Computed values

At the HSE06 level, Ge on Zr's site next to Nb on Zr's site in monoclinic ZrO2 (space group P21/c) (in its lowest form at each charge) (remark: the supercell may bias an open shell's anisotropy; its two charges lie on unlike sites or axes; not checked against measurements) shows a (-1/-2) charge transition level above the VBM at -1.5% hydrostatic volume change of 4.260 eV, a (-1/-2) charge transition level above the VBM at +1.5% hydrostatic volume change of 4.157 eV, a CTL (-1/-2) referenced to the valence band edge, -2% in-plane biaxial strain on (001) of 4.464 eV, a CTL (-1/-2) referenced to the valence band edge, +2% in-plane biaxial strain on (001) of 4.004 eV, a Fermi level above EV at which the stable charge state changes between -1 and -2, at -1% strain under uniaxial stress along [100] of 4.275 eV and a Fermi level above EV at which the stable charge state changes between -1 and -2, at +1% strain under uniaxial stress along [100] of 4.125 eV.

At the ωB97M-V/SMD//B3LYP-D4 level, the third transition state in the aqueous cleavage of the Zr-O bond of ZrF3-OSi(OH)3 (a cluster model of a silicate of Zr) by HF (3 further explicit waters, etchant at 1 mol/L, a path on which the metal first binds the new group; at this point: Zr-O breaks) shows a WBI of the Zr–O bond to the leaving group of 0.09, a q_IAO(central Zr) of 1.91 e and a net atomic charge of the leaving O from IAO population analysis of -0.90 e.